When the (111) facet of fluorite-type LaH2 (Fm-3m) (9.7-Å-thick slab) is calculated with PBEsol, the density of states within about 0.2 eV of the Fermi level is 0.220 states/eV per atom.
We ran r2SCAN on the (100) facet of TaW2Mo2 (C2/m) (12.9-Å-thick slab) and found that its density of states within about 0.2 eV of the Fermi level is 0.644 states/eV per atom.
We ran PBEsol on Pd2BiSb (P-6m2) and found that its density of states within about 0.2 eV of the Fermi level is 0.490 states/eV per atom and its mean Fermi velocity is 7.812 10⁵ m/s.
When the (11-20) surface of CoCu (P-6m2) (4.9 Å film) is calculated with PBEsol, the density of states within about 0.2 eV of the Fermi level is 1.117 states/eV per atom and the largest spin moment on one atom is 1.864 μB.
We ran PBEsol on Na3Sn (I4/mmm) and found that its density of states within about 0.2 eV of the Fermi level is 0.338 states/eV per atom and its mean Fermi velocity is 6.933 10⁵ m/s.
When Ag (R-3m) is calculated with PBEsol, the density of states within about 0.2 eV of the Fermi level is 0.275 states/eV per atom and the mean Fermi velocity is 12.93 10⁵ m/s.
We ran r2SCAN on the (111) facet of bcc Mo (6.3-Å-thick slab) and found that its density of states within about 0.2 eV of the Fermi level is 1.016 states/eV per atom.
We ran AM05 on In (Fm-3m) and found that its density of states within about 0.2 eV of the Fermi level is 0.439 states/eV per atom and its mean Fermi velocity is 14.56 10⁵ m/s.
When a (110)-oriented film of TaC (thickness ≈ 8 Å) is calculated with PW91, the density of states within about 0.2 eV of the Fermi level is 0.342 states/eV per atom.
We ran PBE on a (001)-oriented film of Rh (thickness of about 12 Å, with substitution of the outermost Rh by Co) and found that its density of states within about 0.2 eV of the Fermi level is 1.438 states/eV per atom, its spin polarisation near the Fermi level is -27.53 % and its largest spin moment on one atom is 2.078 μB.
When the (110) facet of B2 MnPd (13.0-Å-thick slab) is calculated with r2SCAN (remark: not the ground state), the density of states within about 0.2 eV of the Fermi level is 0.440 states/eV per atom, the spin polarisation near the Fermi level is -30.44 % and the largest spin moment on one atom is 4.251 μB.
When LaSbTe (P4/nmm) is calculated with LDA (remark: doubtful), the density of states within about 0.2 eV of the Fermi level is 0.175 states/eV per atom.
When the (010) facet of HfTiN (Cmmm) (7.5-Å-thick slab) is calculated with PBE, the density of states within about 0.2 eV of the Fermi level is 0.931 states/eV per atom.
When TaTiC2 (P4/mmm) is calculated with r2SCAN, the density of states within about 0.2 eV of the Fermi level is 0.283 states/eV per atom and the mean Fermi velocity is 7.246 10⁵ m/s.
When a (111)-oriented film of LiZn (thickness of about 14 Å, with substitution of the outermost Li by Pd) is calculated with PBE (remark: doubtful), the density of states within about 0.2 eV of the Fermi level is 0.309 states/eV per atom.
When a (100)-oriented film of TaW (thickness of about 11 Å, with substitution of the outermost Ta by Mo) is calculated with r2SCAN, the density of states within about 0.2 eV of the Fermi level is 1.252 states/eV per atom.
We ran r2SCAN+SOC on W4Mo3 (I4/mmm) (remark: doubtful) and found that its density of states within about 0.2 eV of the Fermi level is 0.424 states/eV per atom.
We ran PBEsol on the (010) facet of Cu2Al3 (C2/m) (8.7-Å-thick slab) and found that its density of states within about 0.2 eV of the Fermi level is 0.364 states/eV per atom.
When the (110) surface of Fe2CoNiB2 (Fmm2) (5.3 Å film) is calculated with r2SCAN, the density of states within about 0.2 eV of the Fermi level is 0.535 states/eV per atom, the spin polarisation near the Fermi level is -48.03 % and the largest spin moment on one atom is 2.845 μB.
When the (110) facet of MnCoB4 (Pmm2) (9.4-Å-thick slab) is calculated with r2SCAN, the density of states within about 0.2 eV of the Fermi level is 0.347 states/eV per atom.
We ran PBEsol on the (010) facet of TiSi (Cmmm) (8.3-Å-thick slab) and found that its density of states within about 0.2 eV of the Fermi level is 0.845 states/eV per atom.
When the (110) facet of RhCuAl2 (P4/mmm) (6.3-Å-thick slab) is calculated with PBEsol, the density of states within about 0.2 eV of the Fermi level is 0.441 states/eV per atom.
When a (111)-oriented film of NiAs2 (thickness ≈ 10 Å) is calculated with revPBE (remark: doubtful), the density of states within about 0.2 eV of the Fermi level is 0.459 states/eV per atom.
When MoPt2-type VNi2 is calculated with PBE, the density of states within about 0.2 eV of the Fermi level is 0.849 states/eV per atom and the mean Fermi velocity is 3.507 10⁵ m/s.